First-principles data

Calculations on trigonal TiSnPtS6 (space group P3m1, trigonal) with r2SCAN+D3(BJ) (remark: without LO-TO splitting) yield a maximum zone-center phonon frequency (no LO-TO splitting) of 381 1/cm.
With ωB97X, we obtain for AuInS2 (space group R-3m) (+2% uniaxial strain along [0001], other dimensions held) a theoretical VBM–CBM gap of 6.07 eV.
Calculations on LaSc3GaN5 (space group R3m) with PET-OMat-S (machine-learned potential) yield a c44 of 53.01 GPa, a Poisson's ratio (Voigt–Reuss–Hill average) of 0.373, a longitudinal wave velocity of the polycrystalline aggregate of 6.462 km/s, a vt (polycrystal) of 2.912 km/s and a Debye temperature derived from elastic moduli of 422.6 K.
With PBEsol, we obtain for monoclinic CSi3 (space group Cm, monoclinic) a density of states within about 0.4 eV of the Fermi energy of 0.130 states/eV per atom and a highest zone-center phonon frequency of the computed cell of 742.7 1/cm.
Calculations on tetragonal Mg4TaO5 (space group I4/m, tetragonal) with HSE06 yield a density of states within about 0.2 eV of the Fermi energy of 0.197 states/eV per atom.
Calculations on orthorhombic Na4CuI5 (space group Immm, orthorhombic) with r2SCAN yield a V/N of 31.3 Å3/atom.
Calculations on orthorhombic BaCaAg4Sn4 (space group Cmmm, orthorhombic) with MACE-MPA-0 (machine-learned potential) yield an E_form of -0.34 eV per atom.
Calculations on orthorhombic ZnSbSe (space group Pmn2_1, orthorhombic) with PET-OMat-S (machine-learned potential) (remark: doubtful: it relaxed to a cell whose proportions differ from the given one's by over 8%) yield a bulk modulus of 49 GPa.
With r2SCAN, we obtain for trigonal Ga4Al2PSb5 (space group P3m1, trigonal) a V/N of 27.6 Å3/atom.
Calculations on triclinic MnPtSe4 (space group P-1, triclinic) with LDA yield a magnetization M of 0.00 Bohr magnetons per atom.
With r2SCAN, we obtain for tetragonal Zr2Ga (space group I4/mmm, tetragonal) a density of states within about 0.2 eV of the Fermi energy of 0.808 states/eV per atom, a mean Fermi velocity ⟨vF⟩ of 3.795 10⁵ m/s, a direction-averaged Drude plasma frequency of 4.464 eV, a free-carrier plasma energy in the ab plane of 4.777 eV, an unscreened plasma frequency along c of 3.761 eV and an orientationally averaged ρλ figure of merit of 13.49 10⁻¹⁶ Ω m².
Calculations on trigonal YSc3C2Te2 (space group P3m1, trigonal) with SevenNet-0 (machine-learned potential) yield a c44 of 57.33 GPa, a Poisson's ratio (Voigt–Reuss–Hill average) of 0.268, a longitudinal wave velocity of the polycrystalline aggregate of 5.351 km/s, a vt (polycrystal) of 3.012 km/s and a Debye temperature derived from elastic moduli of 373.0 K.
With r2SCAN, we obtain for LaPtPb3 (space group I4mm) an E_form of -0.47 eV per atom.
Calculations on cubic InMgF3 (space group Pm-3m, cubic) with PET-MAD-S 1.6 (machine-learned potential) yield an E_form of -2.97 eV per atom.
With mBEEF, we obtain for monoclinic Tl2PdHgI6 (space group C2/m, monoclinic) a CBM effective mass of 1.14 m₀.
With TASK, we obtain for CaMgSe2 (space group R3m) a direction-averaged hole mass mh (harmonic mean) of 0.541 m₀.